Calculated properties

Crystal & Space group & System & Method & Remark & Result \\
\hline
clean, distorted cubic TaN(100) surface & - & surface Ta atom (bonded to 5 N, and to Sn of the adsorbate; 0.6 Å below the adsorbate-free surface's top heavy atom) beside reacted SnCl4 (split into Cl2Sn (on Ta) and 2 × Cl (on Ta)), adsorbed at an areal density of 0.65/nm² & PBEsol ΔSCF on r2SCAN+rVV10 geometries & its lab check passed, but had no case like this; the thin slab distorts; the surface is metastable, as it has a lower form; the slab is probably too thin, so it may be 0.4 eV off; its calibration, in a metal, may not carry over; other products may be lower & Ta 4f7/2 BE (vs. E$_{F}$, one-point calibration to experiment) 23.30 eV \\
hydroxylated monoclinic HfO$_{2}$(-111), with 2.3 terminal OH and 2.3 bridging OH per nm² & - & reaction O-H* + SnCl4 → O-SnCl3* + HCl (first ligand exchange), lateral cell size 1.31 nm² & transition-state theory on r2SCAN+rVV10 & this method missed its lab check on barriers; a lower path may exist & log10 of the rate constant (s⁻¹) for reaction from the adsorbed state at 100 °C -2.4; log10 of the rate constant (s⁻¹) for reaction from the adsorbed state at 200 °C 0.9; log10 of the rate constant (s⁻¹) for reaction from the adsorbed state at 300 °C 3.0; log10 of the rate constant (s⁻¹) for reaction from the adsorbed state at 400 °C 4.5 \\
a 3-atom W cluster on bare monoclinic WO3(001) & - & unreacted with the surface & r2SCAN+rVV10 & this method missed its lab check; may include a change of the surface itself; an atom lies within the surface; rests on an intact structure that is metastable against reacting with the surface; the flat form may be barely stable, or a saddle; the flat form isn't level & total energy difference, heaped or upright configuration minus flat-lying configuration -0.12 eV \\
homogeneous gas-phase step Zr(N(CH$_{3}$)$_{2}$)4 + H ⟶ H$_{2}$ + Zr(CH$_{3}$NCH$_{2}$)(N(CH$_{3}$)$_{2}$)3 & - & - & ωB97X-D3(BJ) & - & first product's Hirshfeld charge on zirconium 0.63 e; length of the hydrogen–hydrogen bond formed in the second reaction product 0.76 Å; bond order (Mayer) of the H-H bond created in the second product 1.00 \\
potassium tantalate (KTaO$_{3}$) & #221 & cubic perovskite, ideal tensile test along [111], cell free to relax under zero stress in the other components & DFT-r2SCAN & run without spin, though a magnetic state lies lower at the highest stress; past the first instability in r2SCAN & strain perpendicular to both the pulling direction and [1-10] at 30% axial extension -5.7 %; strain perpendicular to both the pulling direction and [1-10] at 32.5% axial extension -5.9 %; strain perpendicular to both the pulling direction and [1-10] at 35% axial extension -6.0 %; strain perpendicular to both the pulling direction and [1-10] at 37.5% axial extension -6.2 %; strain perpendicular to both the pulling direction and [1-10] at 40% axial extension -6.3 %; strain perpendicular to both the pulling direction and [1-10] at 42.5% axial extension -6.3 % \\
rutile GeO2 & P42/mnm & Ta on Ge's site, net spin 0 μB at charge +1 and 1 μB at charge 0 & DFT-HSE06 & such values missed their lab check & emission FWHM at 0 K for hole capture in charge state 0 0.56 eV \\
dissociation of adsorbed MoCl$_{4}$ into adsorbed MoCl$_{3}$ and Cl on the I-covered, Si-terminated Mo$_{3}$Si(110) surface (5.9 I nm⁻²) & - & lateral cell area: 1.35 nm² & harmonic transition-state theory on optB88-vdW//rev-vdW-DF2 & the same calculation in rev-vdW-DF2 missed its lab check on clean surfaces' barriers; may be too fast, as any rise to the separated fragments isn't counted & 200 °C forward rate constant, log10(k/s⁻¹) 1.9; 300 °C forward rate constant, log10(k/s⁻¹) 3.5; 400 °C forward rate constant, log10(k/s⁻¹) 4.7; base-10 logarithm of the reaction probability per incident gas molecule at 300 °C, if not blocked by the layer -9.3 \\
CuBe & Pm-3m & in shear on (110) along [001], other stresses relaxed & DFT-r2SCAN & past the first instability in r2SCAN & lowest Christoffel eigenvalue ρv² over all propagation directions at 14% shear strain 7.3 GPa; lowest Christoffel eigenvalue ρv² over all propagation directions at 21% shear strain -22.1 GPa \\